Calculated properties

When the (100) surface of K2CdSbH (P21/m) (21.2 Å film) is calculated with r2SCAN, the γ<sub>surf</sub> is 0.2 J/m².
We ran PBEsol on the (11-20) ZrNiCuAl surface (P-6m2) (4.1 Å thick) and found that its γ<sub>surf</sub> is 2.0 J/m².